With r2SCAN, we obtain for amorphous ZnO-In2O3-SiO2 (molar ratio 48.8:19:32.1) (remark: a learned potential made the glass) a static dielectric constant of 10.887. With r2SCAN+rVV10, we obtain for amorphous Se55Ge24Te21 (remark: a learned potential made the glass) a static dielectric constant of 11.2. Calculations on amorphous Ga25As13Sb7Se55 with r2SCAN (remark: a learned potential made the glass) yield a static dielectric constant of 15.784. Calculations on amorphous SiO2-GeO2-SrO (molar ratio 70:20:10) with r2SCAN (remark: a learned potential made the glass) yield a static dielectric constant of 5.470. Calculations on amorphous Si39Ge28S33 with r2SCAN (remark: a learned potential made the glass) yield a static dielectric constant of 12.510. With r2SCAN, we obtain for amorphous Al70Ba24B6 oxynitride with 49% N (remark: a learned potential made the glass) a static dielectric constant of 11.303. With r2SCAN, we obtain for amorphous Si50Zn26Al24 oxide (remark: a learned potential made the glass) a static dielectric constant of 6.648. Calculations on amorphous Hf0.53Al0.34Sr0.13O0.75N0.64 with r2SCAN (remark: a learned potential made the glass) yield a static dielectric constant of 15.496. Calculations on amorphous SiO2-ZnO (molar ratio 84:16) with r2SCAN (remark: a learned potential made the glass) yield a static dielectric constant of 4.523. With r2SCAN, we obtain for amorphous SiO2-La2O3-K2O (molar ratio 87:7.3:5.6) (remark: a learned potential made the glass) a static dielectric constant of 6.261. With r2SCAN, we obtain for amorphous Si58Li28Al14 oxide (remark: a learned potential made the glass) a static dielectric constant of 5.529. With r2SCAN, we obtain for amorphous ZnO-SnO2 (42 mol% SnO2, balance ZnO) (remark: a learned potential made the glass) a static dielectric constant of 14.202. Calculations on amorphous SiO2-La2O3 (molar ratio 93:7) with r2SCAN (remark: a learned potential made the glass) yield a static dielectric constant of 5.852. With r2SCAN, we obtain for amorphous Se35Ge34Si31 (remark: a learned potential made the glass) a static dielectric constant of 14.566. Calculations on amorphous SiO2-MgO (molar ratio 79:21) with r2SCAN (remark: a learned potential made the glass) yield a static dielectric constant of 4.928. With r2SCAN, we obtain for amorphous ZnO-Ga2O3 (molar ratio 71.8:28.2) (remark: a learned potential made the glass) a static dielectric constant of 12.373. Calculations on amorphous S40Te37Ge13P10 with r2SCAN+rVV10 (remark: a learned potential made the glass; the alloy has partly unmixed) yield a static dielectric constant of 14.5. With r2SCAN, we obtain for amorphous Si43C36H21 at 2.448 g/cm³ (remark: a learned potential made the glass) a static dielectric constant of 10.705. With r2SCAN, we obtain for amorphous Ta56Ge33Ti11 oxide (remark: a learned potential made the glass) a static dielectric constant of 13.318. Calculations on amorphous ZrO2-SiO2 (26 mol% SiO2, balance ZrO2) with r2SCAN (remark: a learned potential made the glass) yield a static dielectric constant of 16.616. With r2SCAN, we obtain for amorphous HfO2-La2O3-Al2O3-Lu2O3 (molar ratio 69.3:17:9.2:4.6) (remark: a learned potential made the glass) a static dielectric constant of 17.725. Calculations on amorphous Si0.71B0.21Y0.08O0.51N0.9 with r2SCAN (remark: a learned potential made the glass) yield a static dielectric constant of 7.486. Calculations on amorphous B34Si29N21H16 at 2.310 g/cm³ with r2SCAN (remark: a learned potential made the glass) yield a static dielectric constant of 11.404. With r2SCAN, we obtain for amorphous Si0.51B0.25Zr0.24O1.27N0.4 (remark: a learned potential made the glass) a static dielectric constant of 7.903. Calculations on amorphous Ge15Se77Te8 with r2SCAN (remark: a learned potential made the glass) yield a static dielectric constant of 10.832. Calculations on amorphous SiO2-doped SnO2 (20 mol% SiO2) with r2SCAN (remark: a learned potential made the glass) yield a static dielectric constant of 12.257. Calculations on amorphous Al2O3-TiO2-SrO-HfO2 (molar ratio 42.9:28.6:18.6:10) with r2SCAN (remark: a learned potential made the glass) yield a static dielectric constant of 12.602. Calculations on amorphous HfO2-La2O3-Al2O3 (molar ratio 68.4:26.3:5.3) with r2SCAN (remark: a learned potential made the glass) yield a static dielectric constant of 19.506. Calculations on amorphous HfO2-ZrO2-Al2O3 (molar ratio 45.5:40.9:13.6) with r2SCAN (remark: a learned potential made the glass) yield a static dielectric constant of 19.605. Calculations on amorphous Se37Ge36Te27 with r2SCAN (remark: a learned potential made the glass) yield a static dielectric constant of 15.865. With r2SCAN, we obtain for amorphous Si0.58C0.2H0.22 (mass density 1.937 g cm⁻³) (remark: a learned potential made the glass) a static dielectric constant of 9.977. With r2SCAN, we obtain for amorphous Hf41Zr35Al24 oxynitride with 10% N (remark: a learned potential made the glass) a static dielectric constant of 18.893.